PSb2Sc6 (space group P-62m)
functional: HSE06
DOS near EF (about ±0.4 eV): 0.760 states/eV per atom

PbSO (space group P213)
functional: MS2
remark: doubtful: the average over energy may be far from the value at the Fermi level itself, and can even change the other way
DOS near EF (about ±0.4 eV): 0.616 states/eV per atom

NaLiFe2P2 (space group P4mm), Se substituting for P (site 2 of 2), 1 in 8
functional: MS-B86bl
remark: doubtful: the cell isn't fully relaxed
DOS near EF (about ±0.4 eV): 0.448 states/eV per atom

V6RhCo (space group Pm-3)
functional: HSE06
DOS near EF (about ±0.4 eV): 0.548 states/eV per atom

L12 TiIr3 (space group Pm-3m), Hf substituting for Ti, 1 in 8
functional: HSE12s
DOS near EF (about ±0.4 eV): 0.522 states/eV per atom

MoIr6Ga (space group P4/mmm)
functional: OFR2
DOS near EF (about ±0.4 eV): 0.620 states/eV per atom

CaIr2Si (space group I4_1/amd)
functional: PBEsol
DOS near EF (about ±0.4 eV): 0.472 states/eV per atom

AgPt6Zr (space group P4/mmm)
functional: LDA
DOS near EF (about ±0.4 eV): 0.784 states/eV per atom

LaRu4Cu3O12 (space group Im-3), P substituting for O, 1 in 24
functional: PBEsol
DOS near EF (about ±0.4 eV): 0.713 states/eV per atom

Au3Yb7 (space group P6_3mc)
functional: r²SCAN
remark: doubtful: two programs disagree under PBEsol
DOS near EF (about ±0.4 eV): 6.503 states/eV per atom

FeMgP2Ru (space group I-4m2)
functional: PBEsol
DOS near EF (about ±0.4 eV): 0.537 states/eV per atom

Sc3P2 (space group Pnma), As substituting for P (7-fold site), 1 in 16
functional: r²SCAN
DOS near EF (about ±0.4 eV): 0.678 states/eV per atom

TaRhNi2 (space group Amm2), neutral Ni vacancy (site 2 of 3), 32-atom cell
functional: LDA
DOS near EF (about ±0.4 eV): 0.497 states/eV per atom

enargite-type Cu3S4Sb, Ga on the Cu site (Ga_Cu) (site 2 of 2), 1 in 12
functional: SOGGA
remark: doubtful: the average over energy may be far from the value at the Fermi level itself, and can even change the other way
DOS near EF (about ±0.4 eV): 0.355 states/eV per atom

TaIr2RuSi2 (space group I4mm)
functional: r²SCAN
remark: doubtful: the average over energy may be far from the value at the Fermi level itself, and can even change the other way
DOS near EF (about ±0.4 eV): 0.252 states/eV per atom

CaIn9Sc2 (space group P4/mmm), neutral Ca antisite on the Sc site (Ca_Sc), 24-atom cell
functional: r²SCAN
DOS near EF (about ±0.4 eV): 0.438 states/eV per atom

Ag3Au3Ga (space group P6_3/m), Cd on the Ga site (Cd_Ga), 1 in 4
functional: BEEF-vdW
DOS near EF (about ±0.4 eV): 0.294 states/eV per atom

VRh (space group P4/mmm), Cd substituting for Rh, 1 in 16
functional: SG4
DOS near EF (about ±0.4 eV): 1.018 states/eV per atom

CN5Nb4V2 (space group P3m1), neutral C vacancy defect (Va_C), 48-atom cell
functional: PBEsol
DOS near EF (about ±0.4 eV): 0.380 states/eV per atom

Ag3Pt (space group Pm-3m), Lu on the Pt site (Lu_Pt), 1 in 8
functional: r²SCAN
DOS near EF (about ±0.4 eV): 0.303 states/eV per atom

Cu4SnZn8 (space group C2/m), neutral Cu antisite on the Zn site (Cu_Zn) (10-fold site), 26-atom cell
functional: r²SCAN
DOS near EF (about ±0.4 eV): 0.284 states/eV per atom

IrLa2Pt3Si4 (space group P-4m2)
functional: r2SCAN+rVV10
DOS near EF (about ±0.4 eV): 0.451 states/eV per atom

Fe5Rh (space group P-3m1)
functional: r²SCAN
DOS near EF (about ±0.4 eV): 0.568 states/eV per atom
electron spin polarization in an energy window around EF: -46.76 %
largest on-site spin moment: 2.884 μB

SSe3Y4 (space group Pm-3m), Bi on the Y site (Bi_Y) (next to 6 Se), 1 in 16
functional: r²SCAN
remark: doubtful: the average over energy may be far from the value at the Fermi level itself, and can even change the other way
DOS near EF (about ±0.4 eV): 0.462 states/eV per atom

Hf2NbSe2Te4 (space group P3m1), neutral Te vacancy defect (Vac_Te) (site 4 of 4), 36-atom cell
functional: optB88-vdW
DOS near EF (about ±0.4 eV): 0.467 states/eV per atom

CaNb3O8 (space group Cm)
functional: mBEEF
DOS near EF (about ±0.4 eV): 0.242 states/eV per atom

CSc3Si (space group Pm-3m), neutral Sc vacancy defect (Vac_Sc), 40-atom cell
functional: r2SCAN+D3(BJ)
DOS near EF (about ±0.4 eV): 0.353 states/eV per atom

CoH3Sc (space group Cmcm)
functional: HSEsol
DOS near EF (about ±0.4 eV): 0.102 states/eV per atom

Cu2Sb2S5, Cd substituting for Sb in a sheet, 1 in 8
functional: r²SCAN
remark: doubtful: the cells may differ in a second way, such as a distortion that only some of them made, so their differences needn't come from the stated change
DOS near EF (about ±0.4 eV): 0.512 states/eV per atom

Mg4La5Ag (space group P4/mmm), Li substituting for Ag, 1 in 4
functional: r2SCAN+D3(BJ)-ATM
DOS near EF (about ±0.4 eV): 1.004 states/eV per atom

Ga4PtRh (space group P4/mmm), neutral Pt antisite on the Rh site (Pt_Rh), 48-atom cell
functional: r2SCAN+SOC
remark: doubtful
DOS near EF (about ±0.4 eV): 0.423 states/eV per atom

Al6Cu3Mn (space group P3m1)
functional: PBEsol
DOS near EF (about ±0.4 eV): 0.360 states/eV per atom
electron spin polarization in an energy window around EF: -36.01 %
largest on-site spin moment: 1.585 μB